DFT results

* Ti3VTe8 (space group R-3m): r²SCAN+D3(BJ) magnetic moment 0.14 μB per atom
* (100) CaIrFeGe2 surface (space group I-4m2), 8.1 Å thick layer: SOGGA magnetic moment 0.41 μB per atom